Relaxed structures from a DFT study of these cases:
- a 2-atom Re cluster on monolayer WS2
- a single Re adatom on monolayer WS2
- a 3-atom Re cluster on monolayer WS2
- a 4-atom Re cluster on monolayer WS2
- a 5-atom Re cluster on monolayer WS2
- a 6-atom Re cluster on monolayer WS2

They can include metastable forms and reference structures, such as a clean host or a free molecule. Learned potentials proposed many of the starting structures, and made any amorphous part.

A slab (ReS32W16, net moment 5 μB), relaxed in r2SCAN+rVV10:
49
Lattice="12.6804 0 0 6.3402 10.9816 0 0 0 21.6" pbc="T T F"
S 1.588 0.914 1.989
S 4.756 0.919 2.002
S 7.921 0.913 1.996
S 11.09 0.913 1.988
S 3.174 3.676 2.021
S 6.336 3.66 2
S 9.506 3.657 1.988
S 12.673 3.657 1.978
S 4.753 6.404 2.018
S 7.922 6.404 1.992
S 11.097 6.409 1.989
S 14.281 6.401 2.022
S 15.848 9.149 1.999
S 6.337 9.151 1.991
S 9.513 9.153 1.995
S 12.684 9.15 2.001
W 12.678 0.002 3.548
W 14.244 2.751 3.546
W 9.511 5.487 3.548
W 12.674 5.469 3.547
W 3.17 0.001 3.558
W 6.339 -0.001 3.562
W 9.508 0.002 3.557
W 4.76 2.744 3.571
W 7.926 2.743 3.557
W 11.091 2.743 3.55
W 3.18 5.496 3.582
W 6.348 5.484 3.562
W 7.924 8.236 3.554
W 11.097 8.236 3.558
W 14.267 8.241 3.57
W 17.434 8.247 3.561
S 1.579 0.917 5.11
S 4.756 0.907 5.128
S 7.926 0.916 5.122
S 11.095 0.917 5.113
S 6.348 3.656 5.13
S 9.512 3.66 5.113
S 12.672 3.656 5.12
S 7.941 6.407 5.116
S 11.094 6.4 5.11
S 6.349 9.164 5.115
S 9.509 9.151 5.116
S 12.675 9.155 5.127
S 15.85 9.16 5.129
S 3.149 3.623 5.181
S 4.828 6.449 5.18
S 14.225 6.406 5.182
Re 15.835 5.482 6.585

A slab (ReS32W16, net moment 3 μB), relaxed in r2SCAN+rVV10:
49
Lattice="12.6804 0 0 6.3402 10.9816 0 0 0 21.6" pbc="T T F"
S 1.583 0.909 1.996
S 4.756 0.916 1.999
S 7.924 0.916 2
S 11.098 0.909 1.996
S 3.175 3.657 1.991
S 6.34 3.659 2
S 9.505 3.657 1.991
S 12.68 3.653 1.998
S 4.759 6.411 1.996
S 7.921 6.411 1.996
S 11.088 6.41 1.998
S 14.272 6.41 1.999
S 6.34 9.151 2.003
S 9.504 9.152 1.996
S 12.68 9.158 1.991
S 15.857 9.152 1.996
W 12.68 5.491 3.515
W 0 0.001 3.563
W 3.169 0 3.558
W 6.34 -0.001 3.564
W 9.511 -0.001 3.558
W 1.598 2.744 3.559
W 4.755 2.746 3.564
W 7.926 2.746 3.564
W 11.082 2.744 3.559
W 3.178 5.48 3.559
W 6.34 5.492 3.558
W 9.503 5.48 3.559
W 4.754 8.236 3.564
W 7.926 8.236 3.563
W 11.101 8.248 3.559
W 14.26 8.248 3.559
S 1.59 0.912 5.123
S 4.753 0.914 5.124
S 7.927 0.914 5.124
S 11.09 0.912 5.124
S 3.167 3.662 5.127
S 6.34 3.662 5.124
S 9.514 3.662 5.127
S 4.76 6.403 5.123
S 7.92 6.403 5.124
S 12.68 9.148 5.127
S 6.34 9.151 5.125
S 9.51 9.157 5.123
S 15.851 9.157 5.123
S 12.68 3.62 5.168
S 11.061 6.426 5.168
S 14.3 6.426 5.168
Re 12.68 5.491 6.376

A slab (ReS32W16, net moment 3 μB), relaxed in PBEsol:
49
Lattice="12.5852 0 0 6.2926 10.8991 0 0 0 21.4378" pbc="T T F"
S 1.57 0.904 1.962
S 4.722 0.91 1.967
S 7.864 0.91 1.967
S 11.015 0.904 1.962
S 3.153 3.629 1.957
S 6.293 3.63 1.967
S 9.432 3.629 1.957
S 12.585 3.634 1.975
S 4.721 6.362 1.963
S 7.864 6.362 1.962
S 11.013 6.357 1.976
S 14.158 6.357 1.976
S 6.293 9.083 1.969
S 9.434 9.082 1.962
S 12.585 9.09 1.957
S 15.736 9.082 1.963
W 3.146 0 3.527
W 9.439 0 3.527
W 12.585 0.002 3.534
W 1.59 2.727 3.53
W 4.718 2.725 3.537
W 7.867 2.725 3.537
W 10.995 2.727 3.53
W 3.153 5.434 3.53
W 9.432 5.434 3.53
W 12.585 5.449 3.511
W 6.293 5.45 3.527
W 4.718 8.173 3.534
W 7.868 8.173 3.534
W 11.022 8.188 3.53
W 14.148 8.188 3.53
W 12.585 10.898 3.537
S 1.579 0.904 5.098
S 4.717 0.907 5.1
S 7.868 0.907 5.1
S 11.006 0.904 5.098
S 3.142 3.636 5.107
S 6.293 3.636 5.1
S 9.443 3.636 5.107
S 4.726 6.354 5.098
S 7.859 6.354 5.098
S 6.293 9.083 5.098
S 9.438 9.09 5.098
S 12.585 9.078 5.107
S 15.732 9.09 5.098
S 12.585 3.573 5.159
S 10.96 6.388 5.159
S 14.21 6.388 5.159
Re 12.585 5.449 6.332

A slab (ReS32W16, net moment 3 μB), relaxed in rev-vdW-DF2:
49
Lattice="12.6932 0 0 6.3466 10.9926 0 0 0 21.6218" pbc="T T F"
S 1.584 0.912 1.985
S 4.761 0.917 1.988
S 7.932 0.917 1.988
S 11.109 0.912 1.985
S 3.179 3.661 1.978
S 6.347 3.663 1.988
S 9.514 3.661 1.978
S 12.693 3.664 1.997
S 4.762 6.417 1.985
S 7.931 6.417 1.985
S 11.106 6.412 1.997
S 14.28 6.412 1.997
S 6.347 9.161 1.992
S 9.515 9.16 1.985
S 12.693 9.167 1.978
S 15.871 9.16 1.985
W 12.693 5.496 3.539
W 3.173 0 3.558
W 6.347 -0.001 3.566
W 9.52 0 3.558
W 12.693 0.002 3.565
W 1.604 2.75 3.561
W 4.759 2.748 3.566
W 7.934 2.748 3.566
W 11.089 2.75 3.561
W 3.181 5.481 3.561
W 6.347 5.497 3.558
W 9.513 5.481 3.561
W 7.935 8.243 3.565
W 17.451 8.243 3.565
W 11.117 8.259 3.561
W 14.27 8.259 3.561
S 1.593 0.912 5.137
S 4.758 0.915 5.137
S 7.935 0.915 5.137
S 11.1 0.912 5.137
S 3.171 3.665 5.145
S 6.347 3.666 5.137
S 9.522 3.665 5.145
S 4.766 6.409 5.137
S 7.927 6.409 5.137
S 6.347 9.161 5.138
S 9.52 9.168 5.137
S 12.693 9.158 5.145
S 15.867 9.168 5.137
S 12.693 3.606 5.198
S 11.056 6.441 5.198
S 14.33 6.441 5.198
Re 12.693 5.496 6.389

A slab (Re2S32W16, net moment 2 μB), relaxed in r2SCAN+rVV10:
50
Lattice="12.6804 0 0 6.3402 10.9816 0 0 0 21.6" pbc="T T F"
S 1.584 0.907 1.992
S 4.758 0.907 1.994
S 7.926 0.914 1.998
S 11.094 0.915 1.997
S 3.17 3.662 2.002
S 6.352 3.661 1.985
S 9.511 3.66 1.998
S 12.668 3.662 1.985
S 4.757 6.408 2.002
S 7.926 6.403 2
S 11.095 6.404 2
S 14.262 6.409 2.003
S 6.341 9.149 1.999
S 9.512 9.149 2.005
S 12.68 9.148 2.001
S 15.849 9.148 2.001
W 4.779 2.748 3.543
W 14.242 2.748 3.542
W -0.001 -0.001 3.56
W 3.171 0.004 3.562
W 9.511 0.002 3.562
W 7.926 2.745 3.561
W 11.095 2.745 3.562
W 6.344 5.478 3.556
W 9.51 5.489 3.564
W 12.676 5.477 3.557
W 15.851 5.493 3.56
W 7.924 8.233 3.565
W 11.098 8.233 3.567
W 14.265 8.24 3.568
W 17.437 8.241 3.565
W 12.682 10.98 3.562
S 1.582 0.924 5.12
S 4.758 0.924 5.12
S 7.926 0.917 5.125
S 11.095 0.916 5.125
S 3.17 3.66 5.141
S 6.341 3.657 5.13
S 9.51 3.658 5.126
S 12.681 3.657 5.13
S 4.749 6.424 5.144
S 7.924 6.4 5.126
S 11.096 6.399 5.128
S 14.269 6.422 5.145
S 6.344 9.156 5.129
S 9.51 9.153 5.125
S 12.677 9.155 5.131
S 15.852 9.154 5.135
Re 15.85 6.304 7.165
Re 3.176 4.215 7.347

A slab (Re2S32W16, net moment 2 μB), relaxed in r2SCAN+rVV10:
50
Lattice="12.6804 0 0 6.3402 10.9816 0 0 0 21.6" pbc="T T F"
S 1.585 0.918 1.995
S 4.763 0.911 2.013
S 7.918 0.911 2.013
S 11.095 0.918 1.995
S 3.168 3.659 1.995
S 6.34 3.667 1.987
S 9.513 3.659 1.995
S 12.68 3.66 2.002
S 4.757 6.407 1.995
S 7.924 6.407 1.995
S 11.098 6.404 1.995
S 14.263 6.405 1.995
S 6.34 9.149 1.995
S 9.505 9.148 1.986
S 15.856 9.148 1.986
S 12.68 9.16 2.013
W 6.34 0 3.571
W 1.589 2.743 3.56
W 11.092 2.743 3.56
W 4.774 2.758 3.554
W 7.907 2.759 3.554
W 3.171 5.492 3.554
W 6.34 5.49 3.561
W 9.509 5.492 3.554
W 12.68 5.496 3.56
W 4.755 8.236 3.561
W 7.926 8.236 3.561
W 11.075 8.245 3.553
W 14.286 8.246 3.554
W 6.34 10.98 3.554
W 9.508 10.959 3.553
W 15.853 10.959 3.554
S 1.583 0.908 5.117
S 11.098 0.908 5.117
S 3.175 3.666 5.117
S 6.34 3.66 5.132
S 9.506 3.666 5.117
S 12.68 3.661 5.119
S 4.754 6.405 5.121
S 7.926 6.405 5.12
S 11.088 6.408 5.117
S 14.272 6.407 5.117
S 6.34 9.152 5.12
S 9.511 9.152 5.132
S 15.85 9.152 5.131
S 4.724 0.933 5.181
S 7.957 0.933 5.181
S 12.68 9.116 5.181
Re 6.341 0 6.562
Re 12.681 10.975 8.732

A slab (Re2S32W16, net moment 2 μB), relaxed in r2SCAN+rVV10:
50
Lattice="12.6804 0 0 6.3402 10.9816 0 0 0 21.6" pbc="T T F"
S 1.585 0.931 1.936
S 7.925 0.911 1.895
S 4.717 0.96 1.911
S 11.134 0.961 1.908
S 7.924 6.398 1.943
S 6.341 9.146 1.937
S 9.509 9.146 1.938
S 12.671 9.12 1.89
S 15.858 9.117 1.888
S 6.361 3.632 1.991
S 9.489 3.633 1.989
S 3.173 3.671 1.962
S 12.678 3.672 1.961
S 4.763 6.396 1.958
S 11.087 6.396 1.957
S 14.265 6.394 1.955
W 12.668 10.971 3.416
W 15.865 10.97 3.411
W 0.003 0.005 3.489
W 3.167 0.005 3.49
W 7.926 2.648 3.542
W 4.746 2.734 3.534
W 11.104 2.735 3.532
W 14.265 2.75 3.516
W 3.174 5.495 3.524
W 6.364 5.498 3.521
W 9.485 5.499 3.519
W 12.676 5.495 3.524
W 7.925 8.233 3.507
W 11.1 8.241 3.497
W 17.43 8.242 3.497
W 14.264 8.252 3.474
S 4.784 0.892 5.044
S 11.064 0.893 5.041
S 1.584 0.909 5.065
S 6.345 3.648 5.111
S 9.503 3.648 5.105
S 3.16 3.664 5.087
S 12.69 3.664 5.087
S 4.759 6.423 5.075
S 7.925 6.417 5.093
S 11.091 6.423 5.075
S 14.265 6.436 5.067
S 6.336 9.159 5.057
S 9.514 9.159 5.057
S 12.717 9.219 5.056
S 15.812 9.219 5.055
Re 7.937 0.464 5.504
Re 7.927 2.548 6.421
S 7.941 0.882 7.902

A slab (Re2S32W16, net moment 2 μB), relaxed in PBEsol:
50
Lattice="12.5852 0 0 6.2926 10.8991 0 0 0 21.4378" pbc="T T F"
S 1.57 0.902 1.962
S 4.722 0.903 1.962
S 7.868 0.907 1.968
S 11.01 0.907 1.968
S 3.146 3.633 1.967
S 6.303 3.635 1.958
S 9.439 3.631 1.969
S 12.574 3.634 1.958
S 4.726 6.361 1.969
S 7.865 6.353 1.97
S 11.013 6.353 1.97
S 14.153 6.361 1.968
S 6.293 9.081 1.968
S 9.439 9.08 1.972
S 12.585 9.081 1.968
S 15.732 9.08 1.97
W -0.002 -0.001 3.534
W 3.146 0.004 3.534
W 6.294 -0.001 3.533
W 9.439 0.001 3.536
W 4.739 2.728 3.519
W 7.867 2.723 3.535
W 11.011 2.723 3.536
W 14.139 2.728 3.519
W 6.296 5.438 3.532
W 9.439 5.447 3.537
W 12.582 5.438 3.531
W 3.146 5.45 3.524
W 4.721 8.178 3.539
W 7.864 8.171 3.537
W 11.014 8.171 3.537
W 14.157 8.178 3.538
S 1.573 0.916 5.097
S 4.72 0.916 5.097
S 7.866 0.909 5.104
S 11.011 0.909 5.104
S 3.146 3.635 5.119
S 6.292 3.628 5.11
S 9.438 3.63 5.104
S 12.586 3.629 5.11
S 4.709 6.377 5.123
S 7.866 6.354 5.104
S 11.012 6.354 5.104
S 14.169 6.377 5.123
S 6.297 9.086 5.106
S 9.439 9.084 5.1
S 12.581 9.086 5.105
S 15.731 9.08 5.115
Re 15.731 6.311 7.051
Re 3.145 4.247 7.315

A slab (Re2S32W16, net moment 2 μB), relaxed in rev-vdW-DF2:
50
Lattice="12.6932 0 0 6.3466 10.9926 0 0 0 21.6218" pbc="T T F"
S 1.585 0.909 1.985
S 4.762 0.909 1.985
S 7.935 0.914 1.989
S 11.105 0.914 1.988
S 3.173 3.666 1.992
S 6.357 3.666 1.978
S 9.52 3.664 1.989
S 12.683 3.666 1.978
S 4.763 6.415 1.989
S 7.933 6.409 1.992
S 11.107 6.409 1.992
S 14.277 6.415 1.989
S 6.346 9.158 1.991
S 9.52 9.158 1.996
S 12.694 9.158 1.992
S 15.866 9.159 1.993
W 4.782 2.751 3.549
W 14.258 2.751 3.549
W 3.173 0.004 3.566
W 9.52 0.003 3.566
W 7.935 2.746 3.564
W 11.105 2.746 3.564
W 6.349 5.486 3.559
W 9.52 5.494 3.568
W 12.691 5.486 3.56
W 15.867 5.499 3.558
W 4.761 8.247 3.57
W 7.931 8.241 3.569
W 11.109 8.241 3.569
W 14.279 8.247 3.57
W 6.345 10.991 3.565
W 12.695 10.991 3.565
S 1.585 0.923 5.136
S 4.762 0.924 5.137
S 7.934 0.918 5.142
S 11.107 0.918 5.142
S 6.349 3.661 5.146
S 9.52 3.66 5.141
S 12.691 3.661 5.146
S 7.931 6.407 5.143
S 11.109 6.407 5.143
S 6.349 9.163 5.146
S 9.52 9.162 5.141
S 12.69 9.163 5.146
S 3.173 3.665 5.152
S 4.748 6.429 5.163
S 14.292 6.429 5.163
S 15.867 9.163 5.15
Re 15.867 6.319 7.189
Re 3.173 4.242 7.392

A slab (Re2S32W16, net moment 2 μB), relaxed in PBEsol:
50
Lattice="12.5852 0 0 6.2926 10.8991 0 0 0 21.4378" pbc="T T F"
S 1.573 0.91 1.963
S 4.728 0.904 1.984
S 7.858 0.904 1.984
S 11.012 0.91 1.963
S 3.144 3.632 1.963
S 6.292 3.64 1.956
S 9.441 3.632 1.963
S 12.585 3.633 1.969
S 4.722 6.359 1.965
S 7.864 6.359 1.965
S 11.014 6.356 1.963
S 14.157 6.356 1.963
S 6.293 9.08 1.965
S 9.433 9.079 1.956
S 12.585 9.092 1.984
S 15.737 9.079 1.956
W 6.293 0 3.549
W 1.577 2.723 3.532
W 4.736 2.739 3.527
W 7.849 2.739 3.527
W 11.008 2.723 3.532
W 6.293 5.449 3.535
W 3.147 5.45 3.526
W 9.438 5.45 3.526
W 12.585 5.454 3.532
W 7.867 8.175 3.536
W 10.992 8.182 3.527
W 14.178 8.182 3.527
W 17.304 8.175 3.535
W 6.293 10.898 3.527
W 9.436 10.877 3.527
W 15.735 10.878 3.527
S 1.57 0.902 5.094
S 11.015 0.902 5.095
S 3.15 3.639 5.094
S 6.293 3.63 5.11
S 9.435 3.639 5.094
S 12.585 3.633 5.095
S 4.718 6.357 5.098
S 7.867 6.357 5.099
S 11.005 6.358 5.094
S 14.165 6.358 5.094
S 6.293 9.084 5.099
S 9.442 9.084 5.11
S 15.729 9.084 5.11
S 4.683 0.929 5.156
S 7.902 0.929 5.156
S 12.585 9.04 5.156
Re 6.293 -0.001 6.547
Re 6.294 0.003 8.694

A slab (Re2S32W16, net moment 2 μB), relaxed in rev-vdW-DF2:
50
Lattice="12.6932 0 0 6.3466 10.9926 0 0 0 21.6218" pbc="T T F"
S 1.587 0.918 1.985
S 4.768 0.911 2.006
S 7.926 0.912 2.006
S 11.107 0.918 1.985
S 3.171 3.663 1.985
S 6.347 3.671 1.977
S 9.522 3.663 1.985
S 12.693 3.664 1.992
S 4.762 6.413 1.986
S 7.931 6.413 1.986
S 11.109 6.411 1.985
S 14.278 6.411 1.985
S 6.346 9.158 1.986
S 9.514 9.157 1.977
S 12.693 9.169 2.006
S 15.873 9.157 1.977
W 6.347 0 3.579
W 1.591 2.746 3.563
W 11.102 2.746 3.563
W 4.777 2.763 3.557
W 7.916 2.763 3.557
W 3.174 5.497 3.557
W 6.347 5.496 3.565
W 9.519 5.497 3.557
W 12.693 5.501 3.563
W 4.76 8.245 3.565
W 7.934 8.245 3.565
W 11.085 8.252 3.557
W 14.301 8.252 3.557
W 6.347 10.991 3.557
W 9.516 10.97 3.557
W 15.87 10.97 3.557
S 1.583 0.909 5.134
S 11.11 0.909 5.134
S 3.178 3.67 5.134
S 6.347 3.663 5.148
S 9.516 3.67 5.134
S 12.693 3.664 5.135
S 4.759 6.412 5.137
S 7.935 6.412 5.137
S 11.099 6.413 5.134
S 14.287 6.413 5.134
S 6.347 9.162 5.137
S 9.52 9.161 5.148
S 15.866 9.161 5.148
S 4.723 0.937 5.196
S 7.97 0.937 5.196
S 12.693 9.118 5.196
Re 6.347 0.001 6.608
Re 6.348 0.004 8.762

A slab (Re3S32W16, net moment 1 μB), relaxed in r2SCAN+rVV10:
51
Lattice="12.6804 0 0 6.3402 10.9816 0 0 0 21.6" pbc="T T F"
S 1.601 0.878 1.96
S 4.768 0.913 2.025
S 7.921 0.9 1.989
S 11.092 0.913 1.973
S 3.179 3.662 1.968
S 6.344 3.664 2.002
S 9.506 3.672 1.983
S 12.656 3.692 1.959
S 4.762 6.407 2.001
S 7.917 6.4 2.014
S 11.097 6.419 2.023
S 14.268 6.42 2.024
S 6.347 9.142 1.982
S 9.523 9.149 2.024
S 12.686 9.155 2.03
S 15.834 9.155 1.988
W 7.939 2.718 3.539
W 11.092 2.747 3.533
W 14.223 2.721 3.494
W 4.763 2.753 3.542
W 3.179 5.493 3.538
W 17.418 8.263 3.538
W 6.34 10.977 3.533
W 3.165 0.005 3.576
W 6.366 0.013 3.581
W 9.514 0.002 3.552
W 6.318 5.477 3.577
W 9.506 5.485 3.568
W 12.681 5.484 3.574
W 7.918 8.235 3.568
W 11.101 8.239 3.593
W 14.289 8.252 3.581
S 3.058 3.596 5.043
S 1.562 0.922 5.102
S 7.951 0.921 5.135
S 11.105 0.92 5.096
S 9.517 3.643 5.111
S 12.675 3.639 5.101
S 7.921 6.404 5.131
S 11.092 6.397 5.136
S 6.327 9.165 5.11
S 9.5 9.152 5.137
S 12.695 9.16 5.149
S 15.868 9.171 5.134
S 4.752 0.929 5.194
S 6.406 3.653 5.201
S 14.275 6.394 5.192
S 4.779 6.463 5.194
Re 4.64 3.063 6.576
Re 3.389 5.228 6.58
Re 4.801 4.607 8.297

A slab (Re3S32W16, net moment 3 μB), relaxed in r2SCAN+rVV10:
51
Lattice="12.6804 0 0 6.3402 10.9816 0 0 0 21.6" pbc="T T F"
S 1.587 0.918 1.997
S 4.754 0.914 2.006
S 7.919 0.919 1.994
S 11.096 0.924 1.986
S 3.171 3.659 1.999
S 6.34 3.653 1.994
S 9.509 3.66 1.992
S 12.687 3.663 1.994
S 4.76 6.404 2.017
S 7.933 6.402 1.986
S 11.1 6.411 1.994
S 14.266 6.406 1.992
S 6.337 9.15 2.012
S 9.513 9.152 1.997
S 12.68 9.153 1.999
S 15.851 9.157 2.016
W 6.342 0 3.566
W 9.505 0.024 3.555
W 12.67 0.021 3.551
W 1.587 2.745 3.563
W 4.756 2.747 3.566
W 7.924 2.745 3.561
W 11.097 2.751 3.554
W 6.359 5.474 3.555
W 9.516 5.489 3.554
W 12.682 5.492 3.557
W 15.843 5.485 3.561
W 7.938 8.217 3.551
W 11.096 8.238 3.563
W 14.256 8.232 3.561
W 17.427 8.231 3.561
W 9.506 10.979 3.565
S 1.581 0.916 5.126
S 4.754 0.914 5.126
S 7.924 0.92 5.13
S 11.091 0.931 5.122
S 3.169 3.659 5.129
S 6.344 3.657 5.13
S 9.516 3.664 5.119
S 12.679 3.664 5.121
S 7.937 6.394 5.122
S 11.098 6.403 5.121
S 14.258 6.402 5.128
S 9.509 9.147 5.126
S 6.348 9.156 5.118
S 12.679 9.151 5.129
S 4.764 6.359 5.167
S 15.815 9.182 5.166
Re 4.781 6.913 7.371
Re 5.915 8.907 7.434
Re 16.301 8.918 7.372

A slab (Re3S32W16, net moment 1 μB), relaxed in r2SCAN+rVV10:
51
Lattice="12.6804 0 0 6.3402 10.9816 0 0 0 21.6" pbc="T T F"
S 1.575 0.915 1.98
S 4.764 0.904 1.975
S 7.946 0.923 2.012
S 11.102 0.919 2.019
S 6.353 3.627 1.963
S 3.161 3.655 1.968
S 9.512 3.674 2.026
S 12.676 3.651 1.98
S 4.732 6.434 1.963
S 7.932 6.41 2.025
S 11.101 6.414 1.998
S 14.26 6.419 1.975
S 6.353 9.146 2.026
S 9.52 9.152 1.998
S 12.69 9.157 1.991
S 15.868 9.166 2.012
W 3.158 0.02 3.539
W 1.584 2.745 3.549
W 4.751 2.737 3.528
W 6.278 5.455 3.513
W 12.692 5.47 3.538
W 15.841 5.492 3.528
W 0.03 0.009 3.567
W 6.345 0.006 3.553
W 9.522 0.007 3.58
W 7.914 2.76 3.577
W 11.119 2.767 3.567
W 9.536 5.507 3.565
W 4.762 8.22 3.577
W 7.952 8.25 3.565
W 11.092 8.234 3.556
W 14.273 8.238 3.553
S 1.601 0.926 5.128
S 4.752 0.923 5.102
S 7.921 0.919 5.13
S 11.117 0.927 5.129
S 6.303 3.645 5.111
S 3.172 3.662 5.093
S 12.697 3.669 5.128
S 4.723 6.382 5.111
S 14.27 6.4 5.102
S 15.851 9.146 5.13
S 12.693 9.159 5.108
S 9.515 3.681 5.195
S 7.695 6.273 5.222
S 11.152 6.424 5.172
S 6.36 9.146 5.195
S 9.554 9.191 5.172
Re 9.427 5.726 6.516
Re 8.087 8.046 6.516
Re 8.694 6.849 8.365

A slab (Re3S32W16, net moment 1 μB), relaxed in r2SCAN+rVV10:
51
Lattice="12.6804 0 0 6.3402 10.9816 0 0 0 21.6" pbc="T T F"
S 1.598 0.908 2.013
S 4.757 0.916 2.022
S 7.918 0.923 1.986
S 11.104 0.911 1.987
S 3.178 3.643 2.004
S 12.697 3.628 1.971
S 6.344 3.651 1.986
S 9.511 3.661 1.985
S 4.771 6.416 1.998
S 7.926 6.415 1.987
S 11.075 6.437 1.971
S 14.274 6.411 1.988
S 6.336 9.149 2.008
S 9.511 9.166 2.013
S 12.669 9.167 2.004
S 15.867 9.16 1.998
W 9.494 0.024 3.544
W 11.101 2.743 3.543
W 3.192 5.471 3.524
W 6.352 5.465 3.544
W 9.511 5.498 3.543
W 12.64 5.468 3.52
W 14.259 8.265 3.524
W 3.175 0.003 3.585
W 6.364 0.01 3.568
W 12.678 0.002 3.565
W 1.586 2.744 3.577
W 7.928 2.747 3.559
W 4.776 2.761 3.568
W 7.926 8.234 3.565
W 11.094 8.238 3.577
W 17.421 8.227 3.574
S 1.578 0.912 5.138
S 4.773 0.925 5.135
S 7.935 0.925 5.134
S 11.089 0.924 5.114
S 6.354 3.664 5.134
S 9.52 3.666 5.106
S 12.669 3.66 5.113
S 14.148 6.338 5.082
S 7.929 6.396 5.114
S 11.089 6.396 5.113
S 9.504 9.147 5.138
S 6.343 9.153 5.121
S 3.16 3.662 5.206
S 4.79 6.397 5.17
S 12.677 9.142 5.206
S 15.86 9.186 5.17
Re 15.69 5.658 6.493
Re 14.33 8.014 6.493
Re 14.659 6.633 8.307

A slab (Re3S32W16, net moment 3 μB), relaxed in r2SCAN+rVV10:
51
Lattice="12.6804 0 0 6.3402 10.9816 0 0 0 21.6" pbc="T T F"
S 4.756 0.908 1.906
S 7.973 0.921 1.926
S 3.176 3.68 1.883
S 6.375 3.672 1.912
S 12.641 3.667 1.917
S 4.771 6.424 1.929
S 7.928 6.408 1.947
S 11.082 6.412 1.944
S 14.26 6.415 1.919
S 12.663 9.108 1.909
S 1.629 0.909 1.973
S 11.119 0.891 1.997
S 9.533 3.651 1.961
S 6.343 9.149 1.956
S 9.511 9.164 1.973
S 15.845 9.17 1.951
W 4.779 2.737 3.44
W 12.69 10.98 3.431
W 3.245 0.007 3.545
W 7.929 2.744 3.496
W 11.115 2.742 3.538
W 14.263 2.823 3.467
W 3.176 5.501 3.467
W 6.34 5.485 3.498
W 9.514 5.487 3.515
W 12.679 5.496 3.49
W 7.908 8.24 3.516
W 11.108 8.239 3.519
W 14.258 8.235 3.497
W 17.411 8.25 3.507
W 6.383 10.951 3.509
W 15.847 10.958 3.536
S 1.61 1.115 5.037
S 3.209 3.668 5.017
S 14.273 6.402 5.049
S 12.67 9.188 5.049
S 7.832 0.93 5.085
S 6.314 3.604 5.06
S 9.507 3.655 5.076
S 12.689 3.694 5.072
S 4.744 6.398 5.051
S 7.92 6.382 5.067
S 11.107 6.397 5.068
S 9.503 9.112 5.112
S 15.832 9.136 5.09
S 11.133 0.903 5.16
S 6.334 9.053 5.195
Re 5.039 1.027 5.476
Re 3.017 0.058 6.408
Re 6.713 10.941 6.372
S 4.546 0.833 7.834

A slab (Re3S32W16, net moment 3 μB), relaxed in PBEsol:
51
Lattice="12.5852 0 0 6.2926 10.8991 0 0 0 21.4378" pbc="T T F"
S 1.573 0.91 1.966
S 4.716 0.907 1.973
S 7.859 0.912 1.96
S 11.014 0.916 1.954
S 3.147 3.632 1.966
S 6.293 3.626 1.96
S 9.438 3.633 1.96
S 12.592 3.635 1.963
S 4.725 6.358 1.987
S 7.873 6.355 1.954
S 11.018 6.362 1.963
S 14.16 6.359 1.96
S 6.287 9.079 1.985
S 9.44 9.081 1.966
S 12.585 9.084 1.966
S 15.734 9.087 1.987
W 6.294 0 3.536
W 9.434 0.024 3.526
W 12.575 0.018 3.526
W 1.575 2.725 3.535
W 4.72 2.726 3.536
W 7.864 2.724 3.533
W 11.014 2.73 3.527
W 6.311 5.434 3.526
W 9.444 5.448 3.527
W 15.725 5.443 3.534
W 12.588 5.451 3.53
W 7.876 8.156 3.526
W 11.013 8.177 3.535
W 14.149 8.172 3.534
W 17.298 8.17 3.541
W 9.434 10.896 3.538
S 1.569 0.909 5.103
S 4.718 0.908 5.101
S 7.864 0.912 5.105
S 11.007 0.922 5.102
S 3.146 3.631 5.106
S 6.295 3.63 5.105
S 9.444 3.636 5.096
S 12.584 3.637 5.098
S 4.73 6.305 5.142
S 7.875 6.347 5.102
S 11.015 6.355 5.098
S 14.154 6.356 5.107
S 6.306 9.09 5.112
S 9.437 9.078 5.103
S 12.584 9.084 5.106
S 15.691 9.118 5.142
Re 4.725 6.831 7.334
Re 16.142 8.846 7.334
Re 5.846 8.827 7.387

A slab (Re3S32W16, net moment 3 μB), relaxed in rev-vdW-DF2:
51
Lattice="12.6932 0 0 6.3466 10.9926 0 0 0 21.6218" pbc="T T F"
S 1.587 0.918 1.988
S 4.757 0.914 1.996
S 7.927 0.92 1.983
S 11.108 0.925 1.976
S 3.174 3.663 1.988
S 6.347 3.656 1.983
S 9.519 3.664 1.982
S 12.7 3.666 1.984
S 4.765 6.412 2.01
S 7.941 6.409 1.976
S 11.112 6.417 1.984
S 14.281 6.413 1.981
S 6.342 9.158 2.007
S 9.521 9.16 1.988
S 12.692 9.162 1.988
S 15.869 9.165 2.01
W 6.348 0 3.568
W 9.515 0.026 3.557
W 12.683 0.019 3.556
W 1.589 2.748 3.566
W 4.761 2.75 3.568
W 7.932 2.747 3.563
W 11.108 2.754 3.557
W 6.367 5.479 3.557
W 9.526 5.495 3.557
W 12.696 5.498 3.56
W 15.858 5.489 3.564
W 7.945 8.226 3.556
W 11.108 8.246 3.566
W 14.269 8.241 3.564
W 17.446 8.241 3.572
W 9.514 10.99 3.568
S 1.582 0.917 5.142
S 4.759 0.915 5.141
S 7.932 0.921 5.145
S 11.102 0.932 5.139
S 3.172 3.662 5.146
S 6.35 3.66 5.145
S 9.525 3.667 5.135
S 12.692 3.668 5.137
S 7.945 6.4 5.139
S 11.109 6.409 5.137
S 14.274 6.409 5.144
S 6.361 9.169 5.15
S 9.519 9.156 5.142
S 12.691 9.161 5.146
S 4.77 6.359 5.181
S 15.825 9.195 5.181
Re 4.764 6.892 7.399
Re 16.283 8.92 7.399
Re 5.891 8.899 7.459
